Calculated properties

alpha-quartz SiO2 [P3221], Al on Si's site next to As on Si's site, in its lowest form at each charge by HSE06 (remark: the pair may not be bound; not checked against measurements) → change in formation energy at a hydrostatic volume change of -1.5% (charge -2, Fermi level at the valence band top) 79 meV, change in formation energy at a hydrostatic volume change of +1.5% (charge -2, Fermi level at the valence band top) -79 meV, change in formation energy at -2% biaxial strain in the (001) plane (charge -2, Fermi level at the valence band top) 139 meV, change in formation energy at +2% biaxial strain in the (001) plane (charge -2, Fermi level at the valence band top) -155 meV, change in formation energy at -1% strain under uniaxial stress along [100] in the most favourable orientation (charge -2, Fermi level at the valence band top) 14 meV, change in formation energy at +1% strain under uniaxial stress along [100] in the most favourable orientation (charge -2, Fermi level at the valence band top) -65 meV
wurtzite aluminium nitride, Ge(Al)–Si(Al), charge -2 by r2SCAN → Bader charge of Al (one atom 3.9 Å from the defect's centre) 2.40 e, Bader charge of N (one atom 4.0 Å from the defect's centre) -2.38 e, Bader charge of Al (mean over 2 atoms 4.2 Å from the defect's centre) 2.41 e, Bader charge of Al (mean over 2 atoms 4.4 Å from the defect's centre) 2.41 e, Bader charge of Al (one atom 4.6 Å from the defect's centre) 2.41 e, Bader charge of N (one atom 5.7 Å from the defect's centre) -2.41 e
hydroxylated (0001)-oriented α-Al2O3 slab with 5.1 singly coordinated and 5.1 bridging OH groups per nm², N atom (bonded to 2 C, and to Al of the surface) of intact adsorbed pyridine, coverage 0.73 per nm² by r2SCAN+rVV10 (remark: a bond of the surface opens) → shortest bond length N-C 1.34 Å, longest bond length N-C 1.35 Å, bond length N-Al (to the surface) 2.01 Å, height above the adsorbate-free surface's top heavy atom 0.1 Å
rutile germanium oxide, Hg(Ge), charge -1, spin 1/2, about D2h symmetry, nucleus: Ge with 6 O at 1.78 to 1.93 Å, 3.5 Å from the atom with the most spin, mean of 4 alike by HSE06 (remark: the isotropic part lacks core polarization) → principal ⁷³Ge hyperfine value (smallest in size) 1.07 MHz, principal ⁷³Ge hyperfine value (middle in size) 1.17 MHz, principal ⁷³Ge hyperfine value (largest in size) 1.25 MHz